{"formula": "(C₂H₁₀N₂)Br₂", "sg": "C2/m", "xc": "r²SCAN+rVV10", "average Bader charge of C [e]": 0.29, "average Bader charge of H [e]": 0.32, "average Bader charge of N [e]": -1.13, "average Bader charge of Br [e]": -0.75}
{"formula": "Sr8MgMn6O20", "sg": "P1", "xc": "r²SCAN+U", "number of 3d electrons per manganese atom in filled states": 4.9, "occupied Mn 3d band center relative to the valence band maximum [eV]": -4.63, "number of 2p electrons per oxygen atom in filled states": 5.2, "occupied O 2p band center relative to the valence band maximum [eV]": -3.44}
{"formula": "SrPd3Sb", "sg": "Imma", "xc": "r2SCAN meta-GGA", "calculated band gap including spin-orbit coupling [eV]": 0.00}
{"formula": "Ca2InSn", "sg": "P4/mmm", "xc": "r2SCAN meta-GGA", "interband contribution to ε2 at 0.5 eV": 82, "interband contribution to ε2 at 0.75 eV": 37, "interband contribution to ε2 at 1 eV": 30, "interband contribution to ε2 at 1.25 eV": 24, "interband contribution to ε2 at 1.5 eV": 24, "interband contribution to ε2 at 2 eV": 11}